Computed values

Formula	Symmetry	Case	Method	Result
Ca₃La₃Cd₂	R3̄m	-	DFT-PBEsol	formation energy from the elements -0.07 eV per atom
WP	P6̄m2	(112̄0) surface, 8.0 Å thick	DFT-PBEsol	electron work function 4.74 eV
Ta2NbC3	P-3m1	-	SevenNet-0 (machine-learned potential)	lowest zone-center optical phonon frequency (negative if imaginary) 78.32 1/cm
CsCl-type TiZn	-	(110) surface, 13.1 Å thick	MACE-MPA-0 (machine-learned potential)	E_surf 1.63 J/m²